First-principles data

Task: estimate the r2SCAN meta-GGA result for carbon substituting for nitrogen (C_N) (next to 3 Hf and 3 Mo) in hexagonal hafnium zirconium molybdenum nitride (HfZrMoN₃) (P6₃mc, hexagonal) (1 in 24).
Answer: DOS near EF (about ±0.4 eV) 0.441 states/eV per atom

Q: What does r2SCAN meta-GGA give for monoclinic InB₄Sb₅ (Cm, monoclinic)?
A: The DOS near EF (about ±0.4 eV) is 0.089 states/eV per atom.

Task: estimate the r2SCAN meta-GGA result for monoclinic Al₂Ga₄PSb₅ (Cm, monoclinic).
Answer: DOS near EF (about ±0.4 eV) 0.051 states/eV per atom

Q: What does r2SCAN meta-GGA give for Cu substituting for Co (site 2 of 2) in Fe6Co2Pd3Ni (P4mm) (25% Cu)?
A: The DOS near EF (about ±0.4 eV) is 0.614 states/eV per atom, the electron spin polarization in an energy window around EF is -56.67 %, the total spin moment per cell is 44.23 Bohr magnetons and the maximum site-projected spin moment is 3.134 Bohr magnetons.

Q: What does r²SCAN+SOC give for a neutral Ba vacancy (9-fold site) in Ba3Sc2O7 (I4/mmm) (60-atom cell) (remark: doubtful: a missing or small moment may come from starting with too little spin, or none)?
A: The DOS near EF (about ±0.4 eV) is 1.010 states/eV per atom.

Q: What does HSE06 hybrid DFT give for manganese substituting for palladium (Mn_Pd) in A15 PdV₃ (1 in 8)?
A: The DOS near EF (about ±0.4 eV) is 0.762 states/eV per atom.

Task: estimate the rMS-RPBEl result for Bi substituting for Si in Sc5Si3 (P63/mcm) (1 in 12).
Answer: DOS near EF (about ±0.4 eV) 0.628 states/eV per atom

Q: What does HSE06 hybrid DFT give for lutetium substituting for yttrium (Lu_Y) in rhombohedral Y-Sc-Pd-Zn compound YSc₂Pd₄Zn (R3̄m, rhombohedral) (1 in 4)?
A: The DOS near EF (about ±0.4 eV) is 0.502 states/eV per atom.

Q: What does DFT (PBEsol) give for hexagonal zirconium niobium aluminum carbide (ZrNbAlC) (P6₃mc, hexagonal)?
A: The DOS near EF (about ±0.4 eV) is 0.353 states/eV per atom.

Task: estimate the r2SCAN meta-GGA result for a neutral Sb vacancy in Au7AgGa2Sb2 (I4/mmm) (24-atom cell).
Answer: DOS near EF (about ±0.4 eV) 0.369 states/eV per atom

Q: What does r²SCAN+SOC give for a neutral boron interstitial (Bᵢ) in tetragonal Ti₄BTe₂ (I4/m, tetragonal) (28-atom cell)?
A: The DOS near EF (about ±0.4 eV) is 0.654 states/eV per atom.

Q: What does r²SCAN+rVV10 give for cadmium substituting for tantalum (Cd_Ta) in trigonal tantalum heminitride (Ta₂N) (P3̄1m, trigonal) (1 in 18)?
A: The DOS near EF (about ±0.4 eV) is 0.318 states/eV per atom.

Task: estimate the HSE06 hybrid DFT result for zinc substituting for gallium (Zn_Ga) in tetragonal Zr-Co-Ga compound Zr₅Co₂Ga (I4/mcm, tetragonal) (1 in 4).
Answer: DOS near EF (about ±0.4 eV) 0.678 states/eV per atom

Q: What does r2SCAN meta-GGA give for tantalum substituting for niobium (Ta_Nb) in monoclinic niobium selenide (NbSe₄) (C2/c, monoclinic) (1 in 6) (remark: doubtful: the cells may differ in a second way, such as a distortion that only some of them made, so their differences needn't come from the stated change)?
A: The DOS near EF (about ±0.4 eV) is 0.208 states/eV per atom.

Task: estimate the vdW-DF3-opt2 result for ZrAg4 (C2/m).
Answer: DOS near EF (about ±0.4 eV) 0.443 states/eV per atom

Task: estimate the r²SCAN+SOC result for a neutral Sr-on-Rh antisite in SrRhNiGa2 (I-4m2) (25-atom cell).
Answer: DOS near EF (about ±0.4 eV) 0.529 states/eV per atom

Task: estimate the TM result for Bi substituting for Sb in HfTiSb (P4/nmm) (1 in 8).
Answer: DOS near EF (about ±0.4 eV) 0.647 states/eV per atom

Q: What does DFT (PBEsol) give for orthorhombic Ir₄La₂Ge₃Si (C222, orthorhombic)?
A: The DOS near EF (about ±0.4 eV) is 0.534 states/eV per atom.

Q: What does HSE06 hybrid DFT give for Ca substituting for La in LaCuO3 (R-3c) (1 in 8)?
A: The DOS near EF (about ±0.4 eV) is 0.156 states/eV per atom.

Task: estimate the DFT-LDA result for tetragonal V-Ni compound VNi (P4/nmm, tetragonal).
Answer: DOS near EF (about ±0.4 eV) 0.982 states/eV per atom

Q: What does r²SCAN+SOC give for LaRu2In2B (P4/mmm)?
A: The DOS near EF (about ±0.4 eV) is 0.409 states/eV per atom.

Task: estimate the HSE06 hybrid DFT result for iridium substituting for platinum (Ir_Pt) (10-fold site) in orthorhombic molybdenum platinum silicide (MoPt₂Si₃) (Pmc2₁, orthorhombic) (1 in 8).
Answer: DOS near EF (about ±0.4 eV) 0.143 states/eV per atom

Q: What does DFT-LDA give for a neutral zinc-on-zirconium antisite (Zn_Zr) in cubic Zr-Zn compound ZrZn₃ (Pm3̄m, cubic) (32-atom cell)?
A: The DOS near EF (about ±0.4 eV) is 0.626 states/eV per atom.

Q: What does DFT-LDA give for zinc substituting for aluminum (Zn_Al) (next to 3 Ni) in hexagonal Co-Ni-Al compound CoNiAl₆ (P6̄m2, hexagonal) (4.17% Zn)?
A: The DOS near EF (about ±0.4 eV) is 0.326 states/eV per atom.